DFT results

PBEsol predicts that HfSnS4 [Imma] (remark: doubtful: the result may have an error that comes from the set-up or the analysis) has an electron effective mass m* of 0.27 mₑ.